First-principles data

MnAg2AuS4 (I-42m)
functional: WC
remark: doubtful: it includes the strain energy of another functional's geometry
mixing energy relative to MnAg3S4 and MnAu3S4 in the I-42m structure: -10.97 meV per atom